Simulation summary

trigonal ZrPt4S7Se3 [No. 156], +1.6% (0001) biaxial strain
functional: revTPSS
density of electronic states g(E) within roughly 0.4 eV on either side of the Fermi level: 0.123 states/eV per atom

La3Pd4Si4 [Immm]
functional: TM
density of electronic states g(E) within roughly 0.4 eV on either side of the Fermi level: 0.682 states/eV per atom

TaNiTe5 [Cmcm]
functional: DFT (LDA)
remark: doubtful
density of electronic states g(E) within roughly 0.4 eV on either side of the Fermi level: 0.340 states/eV per atom

TiCu3 [Pmmn]
functional: WC
density of electronic states g(E) within roughly 0.4 eV on either side of the Fermi level: 0.587 states/eV per atom

monoclinic Y2Ni6AlTl3 [No. 12], ε_biax = +3% in the (100) plane, all other strains zero
functional: DFT (PBEsol)
density of electronic states g(E) within roughly 0.4 eV on either side of the Fermi level: 0.908 states/eV per atom
total energy per atom referenced to zero strain: 20.25 meV per atom
⟨σ∥⟩ (tension positive): 6.005 GPa

rhombohedral Hf4Cr3C2N5 [No. 160]
functional: DFT (PBEsol)
density of electronic states g(E) within roughly 0.4 eV on either side of the Fermi level: 0.405 states/eV per atom
spin polarization near EF: 24.71 %
largest atomic spin magnetic moment: 2.029 μ_B

monoclinic CrNbN2 [No. 8]
functional: DFT (PBEsol)
density of electronic states g(E) within roughly 0.4 eV on either side of the Fermi level: 0.315 states/eV per atom
largest atomic spin magnetic moment: 2.248 μ_B

simple hexagonal Si, initial symmetry P6/mmm
functional: GFN1-xTB (tight binding)
density of electronic states g(E) within roughly 0.4 eV on either side of the Fermi level: 0.529 states/eV per atom

orthorhombic HfRuGe [No. 62], -1% (100) biaxial strain
functional: optB88-vdW
density of electronic states g(E) within roughly 0.4 eV on either side of the Fermi level: 0.454 states/eV per atom

orthorhombic VNiAs [No. 62], uniaxial strain ε = +3% along [100]
functional: r2SCAN+SOC
density of electronic states g(E) within roughly 0.4 eV on either side of the Fermi level: 0.599 states/eV per atom

Nb15V [Cmmm], +2.25% shear strain between [001] and [100]
functional: DFT (PBEsol)
density of electronic states g(E) within roughly 0.4 eV on either side of the Fermi level: 1.397 states/eV per atom
shear stress: 0.473 GPa

tetragonal Ta2Ir5RuGe4 [No. 139], +1.6% (001) biaxial strain
functional: DFT (PBEsol)
density of electronic states g(E) within roughly 0.4 eV on either side of the Fermi level: 0.556 states/eV per atom
⟨σ∥⟩ (tension positive): 6.359 GPa

Ti3B2O [C2/m]
functional: r2SCAN-L
density of electronic states g(E) within roughly 0.4 eV on either side of the Fermi level: 0.278 states/eV per atom

trigonal GeIn4STe6 [No. 164], -2% (0001) biaxial strain
functional: hybrid DFT (HSE06)
density of electronic states g(E) within roughly 0.4 eV on either side of the Fermi level: 0.174 states/eV per atom

trigonal ZrPt4Se8Te2 [No. 156]
functional: optPBE-vdW
density of electronic states g(E) within roughly 0.4 eV on either side of the Fermi level: 0.294 states/eV per atom

monoclinic Y6CP2S3 [No. 12], shear strain of +3% between the [100] and [010] directions
functional: DFT (PBEsol)
density of electronic states g(E) within roughly 0.4 eV on either side of the Fermi level: 0.248 states/eV per atom
total energy per atom referenced to zero strain: 3.051 meV per atom
shear stress: 1.601 GPa

CaMnRuSi2 [I-4m2], spins 120° spiral
functional: DFT (PBEsol)
density of electronic states g(E) within roughly 0.4 eV on either side of the Fermi level: 0.666 states/eV per atom
largest atomic spin magnetic moment: 2.141 μ_B
energy difference ΔE with respect to the FM-initialised solution: 143.5 meV per Mn atom

Fe13Ge3 [Pm-3m]
functional: DFT (PBEsol)
density of electronic states g(E) within roughly 0.4 eV on either side of the Fermi level: 0.976 states/eV per atom
spin polarization near EF: -1.19 %
largest atomic spin magnetic moment: 2.478 μ_B

rhombohedral GeSi12C [No. 160], +1.5% (0001) biaxial strain
functional: WC
density of electronic states g(E) within roughly 0.4 eV on either side of the Fermi level: 0.060 states/eV per atom

orthorhombic Cd4Sn3S7 [No. 44]
functional: DFT (LDA)
density of electronic states g(E) within roughly 0.4 eV on either side of the Fermi level: 0.135 states/eV per atom

monoclinic PtPdV6Si4 [No. 6], uniaxially strained by -3% along [010], zero transverse strain
functional: DFT (r2SCAN)
density of electronic states g(E) within roughly 0.4 eV on either side of the Fermi level: 0.667 states/eV per atom
total energy per atom referenced to zero strain: 11.97 meV per atom
uniaxial stress (+ tensile, − compressive): -9.601 GPa

orthorhombic Co2Cu7Sn3 [No. 44]
functional: HISS
density of electronic states g(E) within roughly 0.4 eV on either side of the Fermi level: 0.186 states/eV per atom
spin polarization near EF: -7.80 %
largest atomic spin magnetic moment: 1.937 μ_B

monoclinic Ni2Co3RuSi4 [No. 12]
functional: OFR2
density of electronic states g(E) within roughly 0.4 eV on either side of the Fermi level: 0.594 states/eV per atom

monoclinic HfTa3C2 [No. 12]
functional: rev-vdW-DF2
density of electronic states g(E) within roughly 0.4 eV on either side of the Fermi level: 0.507 states/eV per atom